First-principles data

Formula	System	Theory	Remark	Result
amorphous Ta38Al36Ti26 oxide	-	r²SCAN+rVV10	a learned potential made the glass	harmonic c_V at 500 K 0.526 J/(g K); harmonic c_V at 600 K 0.549 J/(g K)
amorphous Ta-W-O (cation ratio Ta:W = 91:9)	-	r²SCAN with HSE06's shift	a learned potential made the glass	computed optical band gap (Tauc) 4.427 eV; real part of the refractive index at 633 nm 2.078
amorphous Ga18As6Te76	-	r²SCAN+rVV10	a learned potential made the glass	harmonic c_V at 500 K 0.216 J/(g K); harmonic c_V at 600 K 0.217 J/(g K)
amorphous Al75La18Hf7 oxide	-	r2SCAN	a learned potential made the glass	DC dielectric constant 12.508
amorphous Te-As (23 at.% As, balance Te)	-	r²SCAN+rVV10	a learned potential made the glass	dens. 5.53 g/cm^3
amorphous Si20.7B11.7Mg5.3O58.6N3.7	-	r²SCAN with HSE06's shift	a learned potential made the glass	computed optical band gap (Tauc) 6.559 eV; real part of the refractive index at 633 nm 1.516
amorphous Zn39Ga31In25Al5 oxide	-	r2SCAN	a learned potential made the glass	DC dielectric constant 12.972
amorphous In-Si-Ga-O (cation ratio In:Si:Ga = 85:8:7)	-	r2SCAN	a learned potential made the glass	DC dielectric constant 14.935
amorphous Co-B-Ni (33 at.% B and 5 at.% Ni, balance Co)	-	r2SCAN	a learned potential made the glass	harmonic c_V at 500 K 0.537 J/(g K); harmonic c_V at 600 K 0.550 J/(g K)
amorphous Co62B23Zr9Mo6	-	r2SCAN	a learned potential made the glass; this method failed its lab check	lattice thermal conductivity at room temperature 0.82 W/(m·K)
amorphous Si-B-Al-O (cation ratio Si:B:Al = 37:33:30)	-	r²SCAN+rVV10	a learned potential made the glass; this method failed its lab check; its conductivities tend to be low	k_AF (T = 300 K) 0.808 W/(m·K); coefficient of thermal diffusivity at room temperature 0.440 mm²/s
amorphous Ti-Zr-La-O (cation ratio Ti:Zr:La = 69:25:6)	-	r²SCAN+rVV10	a learned potential made the glass	mass density ρ_m 4.498 g/cm^3; Young's modulus 115.858 GPa; mean cation coordination number 5.950; mean bond length 2.036 Å; formation energy per atom -3.430 eV/atom
amorphous C-B-N (26 at.% B and 26 at.% N, balance C, 3.254 g/cm3)	-	r²SCAN with HSE06's shift	a learned potential made the glass; this method failed a lab check: refractive index	real part of the refractive index at 633 nm 2.616
amorphous Bi-Nb-O (cation ratio Bi:Nb = 66:34)	-	r²SCAN+rVV10	a learned potential made the glass	κ_min (Cahill-Pohl, 300 K) 0.54 W/(m·K); Cahill-Pohl minimum thermal conductivity at high temperature 0.56 W/(m·K); speed of sound (longitudinal) 3.05 km/s; transverse sound velocity v_t 1.67 km/s
amorphous La2O3	Zr on La's site, mean over sites, Fermi level at the valence band's top, against ω-Zr and double hcp La	r2SCAN	the same calculation in HSE06 failed its lab check; a learned potential made the glass	formation energy for q = +1 -2.77 eV; formation energy for q = 0 0.67 eV; formation energy for q = -1 4.11 eV
amorphous Al-Si-O (cation ratio Al:Si = 84:16)	-	r²SCAN+rVV10	a learned potential made the glass	optical relative permittivity ε_opt 2.68; relative permittivity ε_r (static) 8.00
amorphous Hf-Lu-O (cation ratio Hf:Lu = 56:44)	-	r2SCAN	a learned potential made the glass	DC dielectric constant 17.538
amorphous Si-Al-O (cation ratio Si:Al = 85:15)	-	r²SCAN+rVV10	a learned potential made the glass	optical relative permittivity ε_opt 2.23; relative permittivity ε_r (static) 4.30
amorphous ZTO (Zn:Sn = 78:22)	-	r²SCAN+rVV10	a learned potential made the glass	κ_min (Cahill-Pohl, 300 K) 0.97 W/(m·K); Cahill-Pohl minimum thermal conductivity at high temperature 1.1 W/(m·K); speed of sound (longitudinal) 5.25 km/s; transverse sound velocity v_t 2.57 km/s
amorphous Zr-Zn-Hf-Ta-O (cation ratio Zr:Zn:Hf:Ta = 46:30:14:10)	-	r²SCAN+rVV10	a learned potential made the glass	κ_min (Cahill-Pohl, 300 K) 0.97 W/(m·K); Cahill-Pohl minimum thermal conductivity at high temperature 1.1 W/(m·K); speed of sound (longitudinal) 5.22 km/s; transverse sound velocity v_t 2.67 km/s
amorphous Zr20.1Al9.3Si7.3Hf1.9O39.3N22.1	-	r²SCAN+rVV10	a learned potential made the glass	harmonic c_V at 500 K 0.597 J/(g K); harmonic c_V at 600 K 0.624 J/(g K)
amorphous Y2O3	Zr_{Y}, mean value for the sites sampled	HSE06	this method failed its lab check; a learned potential made the glass; the carrier often lies away from the defect	transition level (+1/-1) above E_v 4.77 eV; transition level (+1/-1) below E_c 0.43 eV
amorphous Al16.2Si14.7Ta5.9O53.1N10.1	-	r2SCAN	a learned potential made the glass	formation energy per atom -2.642 eV/atom
amorphous Hf25.6Si9O58.3N7.2	-	r²SCAN+rVV10	a learned potential made the glass	κ_min (Cahill-Pohl, 300 K) 0.89 W/(m·K); Cahill-Pohl minimum thermal conductivity at high temperature 0.98 W/(m·K); speed of sound (longitudinal) 4.64 km/s; transverse sound velocity v_t 2.50 km/s
amorphous Si-Al-O (cation ratio Si:Al = 54:46)	-	r²SCAN with HSE06's shift	a learned potential made the glass	computed optical band gap (Tauc) 6.317 eV; real part of the refractive index at 633 nm 1.548
amorphous Ta51Te49 oxide	-	r²SCAN+rVV10	a learned potential made the glass	mass density ρ_m 6.527 g/cm^3; Young's modulus 66.212 GPa; mean cation coordination number 4.835; mean bond length 1.959 Å; formation energy per atom -2.155 eV/atom
amorphous Al-Mg-O (cation ratio Al:Mg = 73:27)	-	r²SCAN+rVV10	a learned potential made the glass	dens. 3.00 g/cm^3
amorphous Sn-Ge-Zn-O (cation ratio Sn:Ge:Zn = 80:14:6)	-	r²SCAN+rVV10	a learned potential made the glass	harmonic c_V at 500 K 0.464 J/(g K); harmonic c_V at 600 K 0.481 J/(g K)
amorphous Si26.9Al11.5O42.5N19.1	-	r²SCAN+rVV10	a learned potential made the glass	dens. 2.80 g/cm^3
amorphous Al-Ge-Si-B-O (cation ratio Al:Ge:Si:B = 69:14:9:8)	-	r²SCAN+rVV10	a learned potential made the glass	harmonic c_V at 500 K 0.923 J/(g K); harmonic c_V at 600 K 0.975 J/(g K)
amorphous HZO (Zr:Hf = 53:47)	-	r²SCAN+rVV10	a learned potential made the glass	dens. 7.36 g/cm^3
amorphous Hf29.5Sr9.8O44.3N16.4	-	r²SCAN with HSE06's shift	a learned potential made the glass	computed optical band gap (Tauc) 3.563 eV; real part of the refractive index at 633 nm 2.159